Computed values

When a single aluminum vacancy near the interface of fully strained Al0.25Ga0.75N on (0001)-oriented GaN (4.2 Å from interface 1 toward the Al0.25Ga0.75N interior, Ga-face ((0001)) GaN abutting Al0.25Ga0.75N, 4 N neighbour shell) is calculated with HSE (remark: one site in one model; a metastable level; a broken-symmetry spin state; this method missed its lab check), the vertical transition level relative to the valence band maximum of GaN, q = +1 → 0 is 1.09 eV, the Franck-Condon shift in the final state of the +1 → 0 charge transition is 0.35 eV, the vertical transition level relative to the valence band maximum of GaN, q = 0 → +1 is 0.39 eV, the Franck-Condon shift in the final state of the 0 → +1 charge transition is 0.35 eV and the mass-weighted displacement ΔQ between charge states +1 and 0 is 1.5 amu^½ Å.

When a C dangling bond (backed by three Si) near the interface of SiO2 on the polar faces of 4H-SiC (model 2) (0.8 Å into the 4H-SiC from interface 2, the C face, (000-1), of 4H-SiC against SiO2, total charge 0, reaction: C• + H2 → C-H + H) is calculated with r²SCAN (remark: one path at one site in one model; the same calculation in HSE06 missed its lab check), the final-state energy relative to the isolated neutral dangling bond and gas-phase H2 is 0.78 eV and the ΔE(∞), reactants and products each at infinite separation is 0.29 eV.

When the elementary step SiH3N(CH3)2* → SiH2N(CH3)2* + H* on the Co/Si-terminated CoSi(100) surface precovered by 3.2 Me-amd nm⁻² (1.56 nm² cell, Me-amd: N,N'-dimethylacetamidinate) is calculated with r2SCAN+rVV10//rev-vdW-DF2 (remark: the same calculation in rev-vdW-DF2 missed its lab check on clean surfaces' barriers; the layer has a lower arrangement that the search missed; the slab's lower magnetic state isn't used; the clean surface's cell may differ in width), the transition-state destabilisation relative to the clean surface, both energies referenced to the gas (positive = less stable) is 1.70 eV.

We ran r²SCAN on the Si–Si complex (Si_Al–Si_Al) in w-aluminum nitride (in the q = 0 charge state) (remark: such values missed their lab check) and found that its initial-state N 1s core-level binding energy shift relative to the pristine crystal for an atom 1.4 Å from the defect center is -0.40 eV, its initial-state N 1s core-level binding energy shift relative to the pristine crystal for an atom 2.0 Å from the defect center is 0.65 eV, its ΔE_B(N 1s) relative to the perfect crystal (initial state, mean of 2 atoms 2.1 Å from the defect centre) is 0.18 eV, its initial-state N 1s core-level binding energy shift relative to the pristine crystal for an atom 3.0 Å from the defect center is 0.55 eV, its ΔE_B(N 1s) relative to the perfect crystal (initial state, mean of 2 atoms 3.2 Å from the defect centre) is 0.68 eV and its initial-state N 1s core-level binding energy shift relative to the pristine crystal for an atom 4.3 Å from the defect center is -0.58 eV.

When a Zn atom (bonded to 4 O; to 5 O without the defect; 3.08 Å from the defect) at an O vacancy holding one H (charge -1; as H on metal; the missing O was bonded to 1 Ga and 3 Zn; nearest metals Zn at 1.7 Å, Ga at 1.8 Å, Zn at 2.1 Å, Zn at 2.1 Å and Ga at 3.4 Å) in amorphous oxide with a metal composition of In:Ga:Zn = 1:3:6 is calculated with r²SCAN (remark: such values missed their lab check; a learned potential made the glass; it may ionize in a larger cell; metals trap two of the electrons, and in HSE06 such forms are almost never as stable as charge +1), the ⁶⁷Zn C_Q is 22.0 MHz and the asymmetry parameter of the nuclear quadrupole interaction is 0.28.

When an In atom (with a share of the trapped electrons; neighbours O at 2.16, 2.22, 2.27 and 2.33 Å; nearest metal In at 2.83 Å; 3.34 Å from the defect) at interstitial H (charge -1; as a hydroxyl; nearest metals In at 2.5 Å, In at 2.6 Å, In at 2.8 Å, In at 2.8 Å and In at 3.0 Å) in amorphous In2O3 (a-In2O3) is calculated with LAK ΔSCF on r2SCAN geometries (remark: not checked against measurements; a learned potential made the glass; it may ionize in a larger cell; metals trap two of the electrons, and in HSE06 such forms are almost never as stable as charge +1; includes a lasting rearrangement of the glass; without the cell's charged background, about 0.2 eV higher per unit of positive charge), the core-electron binding energy shift ΔCEBE of In 3d from the In mean in the defect-free film is -0.33 eV.

When the reaction NH2* + H2S → SH* + NH3 (surface group's replacement) on amorphous Si3N4 with 4.3 NH2 and 4.3 NH per nm² (in-plane supercell area of 1.16 nm²) is calculated with HSE06-D3(BJ)//r2SCAN+rVV10 (remark: its edge-sharing tetrahedra may be unusually reactive; one patch of a glass that a learned potential made), the calculated electronic gap of the thin slab model with its surface states following the reaction and release of any volatile product is 4.52 eV, the highest occupied orbital energy E_HOMO of the reacted slab (vacuum level at zero, any gaseous product desorbed) is -5.57 eV and the slab LUMO energy relative to vacuum after the reaction step (any gaseous product removed) is -1.05 eV.

When Fe substitutional at the Zr site of freestanding single-layer 1T-ZrSe2 is calculated with HSE, the charge state with the lowest formation energy at midgap E_F is -1 e, the q_max (stable charge states) is 0.00 e and the smallest stable q (signed) is -2 e.

When an ordered monolayer of the alkyne C8H6 (R-C≡CH → RCC* + ½ H2, R = phenyl) on adsorbate-free Ni(111) surface (2-molecule cell, 3.85 molecules/nm²) is calculated with r2SCAN+rVV10 on rev-vdW-DF2 geometries (remark: not checked against measurements), the per-molecule reaction energy ΔE_r (from the uncoated surface and gaseous reactant, ΔE_r < 0 favorable) is -2.31 eV and the work function of the unfunctionalized surface is 5.01 eV.

When rs-AlN doped with 18.8 cat.% Be and compensated by V_N on 6.25% of the N sites (zero stress, one Al39Be9N45 special quasirandom structure (SQS)) is calculated with GGA-PBEsol (remark: the same calculation in HSE06 missed its lab check), the calculated E_g (counting any defect levels) is 2.09 eV.

When an O atom (bonded to 1 Ga and 3 Zn; 3.43 Å from the defect) at an O vacancy (charge +2; the missing O was bonded to 1 In, 1 Ga and 2 Zn; nearest metals Ga at 2.1 Å, Zn at 2.4 Å, In at 2.6 Å, Zn at 2.8 Å and In at 3.1 Å) in amorphous oxide with a metal composition of In:Ga:Zn = 2:1:2 is calculated with r²SCAN (remark: not checked against measurements; a learned potential made the glass; includes a lasting rearrangement of the glass; without the cell's charged background, about 0.2 eV higher per unit of positive charge; with the core hole its sign may differ), the initial-state ΔBE(O 1s) vs. the O mean in the defect-free film is 0.15 eV and the change in the atom's initial-state O 1s binding energy on introducing the defect is 0.15 eV.

When the reaction Al(hfac)(CH3)2* → Al(CH3)2* + hfac* on Al/Cu-terminated η2-CuAl(001) (axes b < c < a) (hfac: hexafluoroacetylacetonate) is calculated with r2SCAN+rVV10//rev-vdW-DF2 (remark: this method puts whole depositions too far uphill), the reaction energy relative to isolated adsorbed species, without coadsorbate interactions is 0.96 eV.